Calculated properties

When GeSiO4 (I41/a) (using the SnSiO4 cell parameters) is calculated with PBE0@PBE, the calculated E_g (direct) is 3.394 eV.
When HgGaSeTe (C2) (using the InGaSeTe cell parameters) is calculated with HSE06@PBE, the calculated E_g (direct) is 1.797 eV.